Calculated properties

Compound, Space group, Theory, Result, experiment
titanium nitride fluoride (TiNF), Pmmn, r²SCAN, electron effective mass 0.81 m_0, -
CsYHgTe3, Cmcm, r2SCAN+rVV10, density 6.08 g/cm3; energy above the convex hull of competing phases -26 meV atom⁻¹; cohesive energy per atom 3.42 eV atom⁻¹, -
Ce2SiBr2, R-3m, r2SCAN+D4, density 4.75 g/cm3; energy above the convex hull of competing phases 5 meV atom⁻¹, -
SrLa2O4(100) slab, Pnma, r²SCAN, specific surface energy 0.83 J/m², -
ZrZn2Ge2(151) slab, Cmcm, r²SCAN, work function φ 4.47 eV, -
PbAu2F8, I422, r²SCAN, V/N 16.8 A^3/atom, -
magnesium metasilicate perovskite, -, r²SCAN, density 4.10 g/cm3; energy above the convex hull of competing phases 201 meV atom⁻¹; cohesive energy per atom 5.85 eV atom⁻¹, density = 4.11 g/cm³ (bridgmanite)
chromium(III) vanadate-III(112) slab, -, the study of adsorption in HSE06+D4 (starting from r2SCAN's structures), H adsorption energy (HSE06+D4) -1.11 eV, -